Simulation summary

compound  symmetry  case  functional  surface energy γ [J/m2]
Cs2TaCl6  Fm-3m  (111) surface, 12.3 Å film  PET-OMat-S (machine-learned potential)  0.0
ordered Hf₀.₅Ti₀.₅O₂(100) surface  #12  15.1 Å slab  PBEsol  1.1
ordered Cd₀.₈Zn₀.₂Te(100) surface  #44  9.2 Å slab  PBE  0.2
indium gallium aluminum phosphide InGa₂Al₂P₅  #44  (100) facet, 7.8 Å slab  PBEsol  0.9